DFT results

transition-state theory with Eckart tunneling on ωB97M-V//ωB97X-D3(BJ) gives the gas-phase protolysis GeCl2I2 + HI → GeClI3 + HCl (remark: this method missed its lab check on rates) a log10(k∞/cm³ molecule⁻¹ s⁻¹) at 100 °C of -33.7, a log10(k∞/cm³ molecule⁻¹ s⁻¹) at 200 °C of -29.5, a log10(k∞/cm³ molecule⁻¹ s⁻¹) at 300 °C of -26.7 and a log10(k∞/cm³ molecule⁻¹ s⁻¹) at 400 °C of -24.8.
r²SCAN predicts that GB diffusion of Ga in the Σ5 (210)[001] symmetric tilt GB of fcc Rh (remark: this method missed its lab check) has a ΔE for moving the solute from its most stable bulk Rh site to the segregation site (negative = downhill) of -0.46 eV.
RPBE//rev-vdW-DF2 predicts that the reaction Al(Me-amd)* → Al* + Me-amd* on Al/Cu-terminated θ-CuAl2(101) (Me-amd: N,N'-dimethylacetamidinate) (remark: this method puts whole depositions too far uphill) has a ΔE of reaction with adsorbates at infinite separation of 0.23 eV.
optB88-vdW//rev-vdW-DF2 gives the reaction Ru(C2H5)Cp(CO)2* → Ru(C2H5)(CO)2* + (Cp)* on Ru(10-11) (remark: this method puts whole depositions too far uphill) a ΔE of reaction with adsorbates at infinite separation of -1.42 eV.
r2SCAN on r2SCAN+rVV10 geometries gives hexagonal WS2 (2H, P63/mmc) with 6.25% I occupancy of the S site (2.3×10²¹ I atoms/cm³) (bulk layered solid, periodic dopant array in the neutral charge state, lattice constrained to that of the undoped solid (r2SCAN+rVV10)) (remark: not checked against measurements) a shift of the Fermi level relative to the conduction band edge due to spin-orbit coupling (rigid-band undoped host, same electron count) of -0.013 eV.
PBEsol on r2SCAN+rVV10 geometries predicts that an MFM capacitor at V = 0 (film: Pca21 Hf0.5Zr0.5O2 (001), both electrodes: W (110)) (8 cation planes thick, ordered alloy, bcc W strained to fit the film, abrupt single-domain model, polarization counted from cubic fluorite, with W in place of all the outermost cations and 1 O added for each outermost cation at its top interface, polarized toward the top interface) (remark: not checked against measurements) has an electric field in the film perpendicular to the interfaces (positive in the polarisation direction) of 0.0 MV/cm.
HSE gives Si dangling bond with three Si back-bonds in the presence of added OH, near the Al2O3/Si(001) interface (0.6 Å from the bottom Al2O3/Si(001) interface (interface 2), on the Si side) (remark: one site in one model; the site was built around H, so may be tight; a lower structure may be missing; its depth differs with its charge; not checked against measurements) a passivation ΔE referenced to molecular O2 and H2, midgap Fermi level of Si, negative if exothermic of -4.43 eV and a reaction energy for passivation by H2O with release of 1/2 H2 (EF at Si mid-gap, negative = exothermic) of -1.82 eV.
harmonic transition-state theory on r2SCAN+rVV10//rev-vdW-DF2 gives the elementary step Ta(NH2)F5* → Ta(NH2)F4* + F* on the N-terminated (10-11) surface of ε-phase TaN (remark: the same calculation in rev-vdW-DF2 missed its lab check on barriers) a base-10 logarithm of the per-site reverse rate constant in s⁻¹ at 300 °C and unit coverages of -1.7.
r²SCAN predicts that Ge on Al's site in PtAl2 (space group Fm-3m) (rich limits set by the pure elements or spontaneous vacancies, ignoring other compounds) (remark: not checked against measurements) has a dissolution energy of Ge from bulk Ge (Pt-rich) of -0.65 eV and a dissolution energy of Ge from bulk Ge (Al-rich) of 0.80 eV.
HSE06 on r2SCAN geometries gives S-doped InSb (F-43m, 4.5×10²⁰ cm⁻³, 3.12% of Sb sites substituted) (periodic impurity array (q = 0), undoped r2SCAN+rVV10 latt. params., w/o SOC) (remark: not checked against measurements) a VBM energy of the doped crystal relative to the pristine VBM, after alignment at the host cores of -0.071 eV, a band-unfolding weight of the VBM state of 96 %, a S character of the VBM of 0.8 %, a conduction-band shift ΔEc relative to the undoped crystal, aligned at the host cores of -0.243 eV, a CBM spectral weight of 85 % and an atom-projected weight of S at the conduction band edge EC of 2.3 %.
ωB97M-V//ωB97X-D3(BJ) predicts that the gas-phase reaction WBr4I + HI → WBr3I2 + HBr (remark: this method missed its lab check on activation energies; strong spin-orbit coupling is left out) has an enthalpic barrier at 298 K from infinitely separated reactants along the doublet reaction path of 24.4 kJ/mol.
DD-PBE0 on HSE06 geometries gives a C-vacancy complex in Ge (germanium) (at the measured lattice, charge -3, spin 1/2, about Cs symmetry, nucleus: Ge with 4 Ge at 2.45 Å, 6.43 Å from the atom with the most spin, mean of 3 alike) a net spin within the atom's Voronoi cell of 0.010 electrons.